Simulation summary

Calculations on the (11-20) surface of Sc4InBiN2 (P-6m2) (8.2 Å film) with DFT (LDA) yield an electronic density of states near the Fermi level (within about 0.2 eV) of 0.672 states/eV per atom.

Calculations on the Ir3Rh (1 0 0) surface (No. 139) (5.7 Å film) with r2SCAN+rVV10 (remark: doubtful) yield an electronic density of states near the Fermi level (within about 0.2 eV) of 1.271 states/eV per atom.

Calculations on the FePt2W (1 1 0) surface (No. 123) (5.8 Å film) with DFT-PBEsol yield an electronic density of states near the Fermi level (within about 0.2 eV) of 0.916 states/eV per atom, a spin polarization ratio near the Fermi energy of -33.78 % and a maximum local spin moment of 3.115 μB.

With AM05, we obtain for BiNbZr2 (No. 123) an electronic density of states near the Fermi level (within about 0.2 eV) of 0.666 states/eV per atom and a mean carrier speed at the Fermi energy of 4.064 10⁵ m/s.

With N12, we obtain for a (100) film of CuNb2O6 (about 11 Å thick (on the ordered crystal's own axes), with Se for the outermost O) an electronic density of states near the Fermi level (within about 0.2 eV) of 0.187 states/eV per atom, a spin polarization ratio near the Fermi energy of -31.88 % and a maximum local spin moment of 0.383 μB.

Calculations on the In3NiPd (11-20) surface (No. 164) (8.9 Å film) with r2SCAN+rVV10 yield an electronic density of states near the Fermi level (within about 0.2 eV) of 0.410 states/eV per atom.

With DFT-PBEsol, we obtain for the Pd4Sb2Y (0 0 1) surface (No. 136) (8.6 Å film) an electronic density of states near the Fermi level (within about 0.2 eV) of 0.634 states/eV per atom.

Calculations on the Ge2Mo3SiTi3 (10-10) surface (No. 189) (18.1 Å film) with optPBE-vdW yield an electronic density of states near the Fermi level (within about 0.2 eV) of 0.811 states/eV per atom.

Calculations on the Au2BaGaGe (1 0 0) surface (No. 129) (4.6 Å film) with HSE12s+SOC (remark: doubtful) yield an electronic density of states near the Fermi level (within about 0.2 eV) of 0.353 states/eV per atom.

Calculations on the AgAuBaMg (11-20) surface (No. 160) (4.7 Å film) with DFT-PBEsol yield an electronic density of states near the Fermi level (within about 0.2 eV) of 0.369 states/eV per atom.

Calculations on the ordered AlP0.5As0.5 (11-20) surface (No. 166) (7.2 Å film) with DFT-PBEsol yield an electronic density of states near the Fermi level (within about 0.2 eV) of 0.135 states/eV per atom.

With DFT-PBEsol, we obtain for the (11-20) surface of Sc4PtNi3 (R-3m) (8.9 Å film) (remark: doubtful) an electronic density of states near the Fermi level (within about 0.2 eV) of 0.576 states/eV per atom.

With HSEsol, we obtain for Cr5Mo4 (No. 139) an electronic density of states near the Fermi level (within about 0.2 eV) of 0.428 states/eV per atom.

With r2SCAN+SOC, we obtain for the PdSbZr (0 0 1) surface (No. 62) (15.8 Å film) an electronic density of states near the Fermi level (within about 0.2 eV) of 0.532 states/eV per atom.

With DFT-HSE06, we obtain for Au4In (I4/m) an electronic density of states near the Fermi level (within about 0.2 eV) of 0.251 states/eV per atom.

Calculations on the Al3CuNb2 (10-10) surface (No. 194) (4.4 Å film) with DFT-HSE06 yield an electronic density of states near the Fermi level (within about 0.2 eV) of 0.678 states/eV per atom.

Calculations on the Co5V (1 0 0) surface (No. 65) (8.7 Å film) with DFT-PBEsol (remark: doubtful) yield an electronic density of states near the Fermi level (within about 0.2 eV) of 1.320 states/eV per atom, a spin polarization ratio near the Fermi energy of -54.90 % and a maximum local spin moment of 1.706 μB.

With DFT (LDA), we obtain for the Ge2Ni7Si (1 0 0) surface (No. 139) (7.2 Å film) an electronic density of states near the Fermi level (within about 0.2 eV) of 0.745 states/eV per atom.

Calculations on CoGe3Pr (No. 107) with SOGGA yield an electronic density of states near the Fermi level (within about 0.2 eV) of 1.860 states/eV per atom, a spin polarization ratio near the Fermi energy of 80.40 % and a maximum local spin moment of 1.901 μB.

With DFT-r2SCAN, we obtain for the Cu2LaP2 (1 0 0) surface (No. 129) (4.2 Å film) an electronic density of states near the Fermi level (within about 0.2 eV) of 0.457 states/eV per atom.

With AM05, we obtain for a (101) film of Hf3Zn2In (about 12 Å thick ({301} on the underlying tetragonal axes), with Ag for the outermost Zn) an electronic density of states near the Fermi level (within about 0.2 eV) of 0.930 states/eV per atom.

With PBEsol+SOC, we obtain for PtSiSm (No. 109) an electronic density of states near the Fermi level (within about 0.2 eV) of 3.256 states/eV per atom, a maximum local spin moment of 5.304 μB and a magnitude of the largest atomic orbital magnetic moment of 2.104 μB.

Calculations on the MnNi2Zn (1 0 0) surface (No. 139) (3.7 Å film) with DFT-PBEsol yield an electronic density of states near the Fermi level (within about 0.2 eV) of 0.654 states/eV per atom, a spin polarization ratio near the Fermi energy of -16.58 % and a maximum local spin moment of 3.764 μB.

With rVV10, we obtain for a sheet of Hf2TaSe6 (R-3) (3 layers) an electronic density of states near the Fermi level (within about 0.2 eV) of 0.437 states/eV per atom.

With DFT-r2SCAN, we obtain for CuNbSe2 (No. 186) an electronic density of states near the Fermi level (within about 0.2 eV) of 0.052 states/eV per atom.

Calculations on the HfNi2Si2 (1 0 0) surface (No. 129) (7.4 Å film) with DFT-HSE06 yield an electronic density of states near the Fermi level (within about 0.2 eV) of 0.407 states/eV per atom.

Calculations on the GeScZr (0 0 1) surface (No. 129) (7.5 Å film) with rev-vdW-DF2 yield an electronic density of states near the Fermi level (within about 0.2 eV) of 0.642 states/eV per atom.

With r2SCAN+SOC, we obtain for Ag2ScY3 (No. 123) an electronic density of states near the Fermi level (within about 0.2 eV) of 0.972 states/eV per atom.

With DFT-PBEsol, we obtain for the (10-10) surface of Mg3La3AuIn2 (P-62m) (19.9 Å film) an electronic density of states near the Fermi level (within about 0.2 eV) of 1.066 states/eV per atom.

With HSE03, we obtain for AuZn5 (No. 189) an electronic density of states near the Fermi level (within about 0.2 eV) of 0.142 states/eV per atom.

With DFT-HSE06, we obtain for BaNi2Si (No. 59) an electronic density of states near the Fermi level (within about 0.2 eV) of 0.328 states/eV per atom.

With DFT-r2SCAN, we obtain for As2CoCr (No. 31) an electronic density of states near the Fermi level (within about 0.2 eV) of 0.463 states/eV per atom, a spin polarization ratio near the Fermi energy of 47.26 % and a maximum local spin moment of 2.684 μB.